First-principles data

Q: What does LAK give for gamma-TiAl (space group P4/mmm) (remark: not checked against measurements)?
A: The ρ₀λ product along a (constant mean free path approximation) is 8.62 ×10⁻¹⁶ Ω m², the product of bulk resistivity and electron mean free path for current along c, with constant mean free path is 10.5 ×10⁻¹⁶ Ω m² and the direction-averaged ρ₀λ product (constant mean free path approximation) is 9.16 ×10⁻¹⁶ Ω m².

Q: What does PBEsol give for Mg3Ru2 (space group P4_132) (r2SCAN structure)?
A: The product of bulk resistivity and electron mean free path, ρ₀λ, for constant mean free path is 31.3 ×10⁻¹⁶ Ω m².

Task: estimate the HSE06 result for LuNiSn4 (space group Cmmm) (r2SCAN structure, axes a < c < b).
Answer: ρ₀λ product along a (constant mean free path approximation) 13.3 ×10⁻¹⁶ Ω m², ρλ along the b axis at constant λ 51.9 ×10⁻¹⁶ Ω m², product of bulk resistivity and electron mean free path for current along c, with constant mean free path 17.0 ×10⁻¹⁶ Ω m² and resistivity × mean free path (constant MFP, based on direction-averaged conductivity) 19.5 ×10⁻¹⁶ Ω m²

Q: What does r2SCAN + spin-orbit coupling give for LaOs4B4 (space group P4_2/n) (r2SCAN structure)?
A: The ρ₀λ product along a (constant mean free path approximation) is 30.0 ×10⁻¹⁶ Ω m², the product of bulk resistivity and electron mean free path for current along c, with constant mean free path is 17.7 ×10⁻¹⁶ Ω m² and the resistivity × mean free path (constant MFP, based on direction-averaged conductivity) is 24.4 ×10⁻¹⁶ Ω m².